DFT results

(101)-oriented alpha-cristobalite SiO₂ with 4.9 Q3 Si-OH surface sites per nm², band of the bend of OH bonded to Si (mixed with the Si-O stretch of OH bonded to Si; the lower in wavenumber of 2 such; one mode per cell) at the reacting site after the step O-HfCl3* + H2O2 → O-HfCl2(OOH)* + HCl (earlier: HfCl4 binds at O-H and loses Cl as HCl), 1.6 nm² cell | r2SCAN+rVV10 (remark: such values missed their lab check in r2SCAN+rVV10; the product may have lower forms) | harmonic vibrational wavenumber ν̃ 871 1/cm